Calculated properties

SiH4/IrSi(011) (b < a < c setting, Si-terminated) with 7.6 Si/nm² preadsorbed, surface cell area 1.57 nm² by rev-vdW-DF2 -> longest Si–H bond in the adsorbed species 1.50 Å